DFT results

r2SCAN+U gives MgZr5V4F30 (space group R-3) a ΔHf of -3.73 eV atom⁻¹.
r2SCAN predicts that Ba5O11W2 (space group P1, no. 1) has a ΔHf of -2.89 eV atom⁻¹.
r2SCAN predicts that Ca5NiSr3 (space group P3m1, no. 156) (spin polarization neglected) has a ΔHf of 0.01 eV atom⁻¹.
r2SCAN predicts that CLu2Te (space group R-3m, no. 166) has a ΔHf of -1.05 eV atom⁻¹.
r2SCAN gives cubic Laves phase Co2Y (spin polarization neglected) a ΔHf of 0.08 eV atom⁻¹.
PBE predicts that Ge6Ir7Zr4 (space group Im-3m, no. 229) has a ΔHf of -0.77 eV atom⁻¹.
r2SCAN gives B3Ni2Y (space group I4/mmm, no. 139) a ΔHf of -0.43 eV atom⁻¹.
r2SCAN+U gives FeO3Ti (space group P1, no. 1) a ΔHf of -2.56 eV atom⁻¹. Experimentally, FeO3Ti (ilmenite, R-3) has a formation enthalpy of -1232 kJ/mol (298 K).